crystal & case & theory & remark & shortest distance from Rh to the nearest Rh [Å] & shortest distance from Rh to the nearest Ta [Å] & shortest distance from Ta to the nearest Ta [Å] \\
\hline
amorphous Rh35Ta65 & melt-quenched & PBEsol & a learned potential made the glass & 2.53 & 2.40 & 2.50 \\